LAK predicts that orthorhombic HfO₂ (hafnium dioxide) (No. 29) (+3.38% shear strain between [010] and [001]) has a calculated band gap of 5.06 eV. As measured, unstrained HfO2 (amorphous) has a band gap of 5.7 eV (electron energy loss spectroscopy).
HSE predicts that Zn2SnAs3 (Cm) (Cm order) has a calculated band gap of 0.00 eV.
HSE03 predicts that Cd5S4Se (I4/m) (-2% uniaxial strain along [001]) has a calculated band gap of 0.70 eV.
HSE gives ReFeRhGe (F-43m) a calculated band gap of 0.00 eV.
SG4 gives orthorhombic CaIrPb₂ (No. 63) (+1% biaxial strain in the (001) plane) a calculated band gap of 0.00 eV.
HSE predicts that CaAuBi (P63mc) (-1.5% biaxial strain in the (0001) plane) has a calculated band gap of 0.00 eV.
r2SCAN+D3(BJ) predicts that CH4Bi2O (P-421m) (at 3 GPa) has a calculated band gap of 0.00 eV.
sX-LDA predicts that trigonal HfPtVS₆ (No. 149) (on the lattice of HfZrVS6) has a calculated band gap of 0.00 eV.
HSE predicts that tetragonal K₂NiH₄ (No. 139) has a calculated band gap of 3.13 eV.
HSE predicts that orthorhombic Rb₂SiSb₂ (No. 72) (-0.5% biaxial strain in the (010) plane) has a calculated band gap of 1.17 eV.
LDA gives rhombohedral As₂SSe₂ (No. 166) (at 8 GPa) a calculated band gap of 0.00 eV. In the lab, As2SSe2 (amorphous) at ambient pressure shows an optical gap of 1.62 eV (298 K, photon energy where absorption coefficient is about 8 cm-1, optical transmission).
GGA-PBEsol gives tetragonal UPt₂In (No. 139) (+1% biaxial strain in the (001) plane) a calculated band gap of 0.00 eV.
evGW0@r2SCAN gives CsRbO2 (C2/c) a calculated band gap of 4.01 eV.
SG4 predicts that Na2AgTlF6 (R3) has a calculated band gap of 1.20 eV.
GGA-PBEsol predicts that orthorhombic PbHg₂S₂Se (No. 36) has a calculated band gap of 1.36 eV.
r2SCAN+rVV10 gives trigonal ZnSb₄Te₇ (No. 164) (remark: doubtful: the gap is so narrow that the bands may be crossed or inverted) a calculated band gap of 0.05 eV.